{"formula": "dissociation of adsorbed SiH3I into adsorbed SiH2I and an adsorbed H atom on Si-terminated IrSi(011) (axes b < a < c)", "xc": "harmonic transition-state theory on optB88-vdW//rev-vdW-DF2", "remark": "the same calculation in rev-vdW-DF2 missed its lab check on barriers; the saddle has no imaginary mode on a rigid slab; it probably has a faster way to split; the saddle is mainly another motion than the bond's breaking", "log10 k_fwd (s⁻¹) at 200 °C": 12.1, "log10 k_fwd (s⁻¹) at 300 °C": 12.2, "log10 k_fwd (s⁻¹) at 400 °C": 12.2, "common logarithm of the rate constant of the back reaction in s⁻¹ per site, at 300 °C and unit coverages": 0.1, "log10 γ at 300 °C, γ = reaction probability per gas-surface collision": 0.0}
{"formula": "a free-standing (010) film of 6 cation layers cut from monoclinic (P21/c) HfO2", "case": "with 1 HF taken up on each face per 26 Å² cell", "xc": "r2SCAN+rVV10", "remark": "not checked against measurements", "avg. M–OH bond length (surface OH, bound to 2 cations) [Å]": 2.14, "average Bader charge on surface OH groups coordinated to 2 metal atoms [e]": -0.67}